Simulation summary

La4N2Te3 [Pnma], for T = 600 K by r2SCAN+rVV10 => 50% thermal conductivity accumulation frequency at 100 nm grain size 38 cm⁻¹, 90% thermal conductivity accumulation frequency at 100 nm grain size 362 cm⁻¹
alpha-O7Sr2V2 [P-1] by r2SCAN meta-GGA => upper limit of the phonon spectrum 970 cm⁻¹, zone-center wavenumber νLO of the highest longitudinal mode 970 cm⁻¹, phonon band centre 369 cm⁻¹, ΘD from the first moment of the phonon DOS 707 K, maximum phonon gap 165 cm⁻¹, vibrational energy at 0 K 68.6 meV/atom
wurtzite-derived BeN2Si by r2SCAN meta-GGA => r2SCAN band gap at 300 K 5.32 eV
GaInMgSe4 [I-4], for T = 600 K by r2SCAN+rVV10 => 50% thermal conductivity accumulation frequency at 100 nm grain size 38 cm⁻¹, 90% thermal conductivity accumulation frequency at 100 nm grain size 82 cm⁻¹